First-principles data

DFT-r2SCAN predicts that Al4NPAs2 (space group P-4m2) has a density of 3.423 g/cm3, an average distance from each atom to its closest neighbor of 2.247 Å, a cell length a of 3.762 Å, a c lattice constant of 10.38 Å and a mean first-shell distance at the Al site of 2.264 Å.
DFT-HSE06 predicts that K2NaZrOF5 (space group I4mm, no. 107) has a density of 3.108 g/cm3, an average distance from each atom to its closest neighbor of 2.226 Å, a cell length a of 6.083 Å, a c lattice constant of 8.760 Å and a mean first-shell distance at the Zr site of 1.850 Å.
DFT-HSE06 gives AlPO2Se2 (space group P1, no. 1) a density of 3.163 g/cm3, an average distance from each atom to its closest neighbor of 1.794 Å, a cell length a of 5.161 Å, a b-axis lattice constant of 5.653 Å, a c lattice constant of 5.728 Å and a ⟨d⟩ from the O site to its 2 NNs of 1.649 Å.
rVV10 gives CH3Cl (space group P2_1/c, no. 14) a density of 1.385 g/cm3, an average distance from each atom to its closest neighbor of 1.236 Å, a cell length a of 4.122 Å, a b-axis lattice constant of 8.562 Å, a c lattice constant of 7.273 Å and a cell angle beta (conventional cell) of 109.4 °.
DFT-r2SCAN gives MgAuSb (space group F-43m) (+1% biaxial strain in the (001) plane) a density of 8.340 g/cm3, an average distance from each atom to its closest neighbor of 2.810 Å, a shortest Au nearest-neighbour distance of 2.810 Å, a distance from Au to its farthest first-shell neighbor of 2.810 Å and a strain perpendicular to the (001) plane of -1.242 %.
DFT-r2SCAN predicts that Sc8Ge2N2Se3S (space group C2/m, no. 12) has a density of 4.621 g/cm3, an average distance from each atom to its closest neighbor of 2.495 Å, a cell length a of 12.78 Å, a b-axis lattice constant of 7.314 Å, a c lattice constant of 7.489 Å and a cell angle beta (conventional cell) of 124.6 °.
DFT-PBEsol predicts that NaAg2GaCl6 (space group R3, no. 146) has a density of 3.885 g/cm3, an average distance from each atom to its closest neighbor of 2.459 Å, a cell length a of 6.631 Å, a c lattice constant of 17.55 Å and a ⟨d⟩ from the Ga site to its 6 NNs of 2.385 Å.
DFT-r2SCAN predicts that Lu6ZnIn2 (space group P-62m, no. 189) has a density of 9.558 g/cm3, an average distance from each atom to its closest neighbor of 3.071 Å, a cell length a of 8.491 Å, a c lattice constant of 3.742 Å and a ⟨d⟩ from the Zn site to its 6 NNs of 2.902 Å.
DFT-r2SCAN gives Zr2CoPtSi2 (space group C2/m, no. 12) a density of 8.777 g/cm3, an average distance from each atom to its closest neighbor of 2.486 Å, a cell length a of 9.670 Å, a b-axis lattice constant of 3.694 Å, a c lattice constant of 5.220 Å and a cell angle beta (conventional cell) of 91.12 °.
r2SCAN+rVV10 predicts that Ca2MnBr6 (space group R-3, no. 148) has a density of 3.744 g/cm3, an average distance from each atom to its closest neighbor of 2.748 Å, a cell length a of 7.093 Å, a c lattice constant of 18.77 Å and a ⟨d⟩ from the Br site to its 3 NNs of 2.829 Å.
DFT-r2SCAN predicts that HgS (space group P4_2/mnm, no. 136) has a density of 7.025 g/cm3, an average distance from each atom to its closest neighbor of 2.518 Å, a cell length a of 7.217 Å, a c lattice constant of 4.224 Å and a closest interatomic contact involving mercury of 2.518 Å. Experimentally, HgS (cinnabar, P3121) has a density of 8.09 g/cm³.
DFT-PBEsol gives Ca2BiSbO6 (space group C2/m) a density of 6.048 g/cm3, an average distance from each atom to its closest neighbor of 2.097 Å, a cell length a of 9.906 Å, a b-axis lattice constant of 5.850 Å, a c lattice constant of 5.770 Å and a cell angle beta (conventional cell) of 123.6 °.
DFT-r2SCAN gives TiN (space group P6_3/mmc, no. 194) a density of 5.206 g/cm3, an average distance from each atom to its closest neighbor of 2.146 Å, a cell length a of 2.978 Å, a c lattice constant of 5.140 Å and a closest interatomic contact involving titanium of 2.146 Å. Experimentally, TiN (cubic, Fm-3m) has a density of 5.39 g/cm³ (298 K, from lattice constants).
DFT-r2SCAN predicts that UV2 (space group Fd-3m, no. 227) (uniaxial [001] strain of +1.5%) has a density of 11.71 g/cm3, an average distance from each atom to its closest neighbor of 2.706 Å, a shortest U nearest-neighbour distance of 3.003 Å, a distance from U to its farthest first-shell neighbor of 3.152 Å and a strain averaged over the two transverse directions of -0.465 %.
DFT-PBEsol predicts that HgZn4SSe4 (space group I-4m2, no. 119) has a density of 5.866 g/cm3, an average distance from each atom to its closest neighbor of 2.434 Å, a cell length a of 4.004 Å, a c lattice constant of 28.61 Å and a ⟨d⟩ from the Hg site to its 4 NNs of 2.634 Å.
DFT-r2SCAN gives Mo2ZnO4 (space group Fd-3m, no. 227) (uniaxial [110] strain of -0.75%) a density of 6.869 g/cm3, an average distance from each atom to its closest neighbor of 1.947 Å, a shortest O nearest-neighbour distance of 1.880 Å, a distance from O to its farthest first-shell neighbor of 2.115 Å and a strain averaged over the two transverse directions of 0.326 %.